First-principles data

RhTaMoO₇ (P1) (nonmagnetic calculation) was studied in r²SCAN+rVV10, where its formation energy equals -2.16 eV per atom.